At the DFT-PBEsol level, Te_Si in cubic magnesium orthosilicate (Mg2SiO4) (Fd-3m) (1 in every 8 substituted) shows a substitutional energy of 6.66 eV. According to DFT (r2SCAN), a (11-20)-oriented rhombohedral Ba2AuO2I surface (R-3m) (4.3 Å slab) has an electron affinity χ of 0.96 eV.